Calculated properties

Formula; System; Functional; Remark; Quadrupole coupling eQVzz/h of ⁶⁹Ga [MHz]; Net spin on the atom (in its Voronoi cell) [electrons]
wurtzite gallium nitride; Li–vacancy complex (Li_Ga–V_N), charge 0, spin 1/2, about Cs symmetry, nucleus: Ga with 4 N at 1.93 to 1.98 Å, 3.09 Å from the atom with the most spin, mean of 2 alike; r2SCAN on HSE06 geometries; this charge is never the stable one; 10.4; 0.005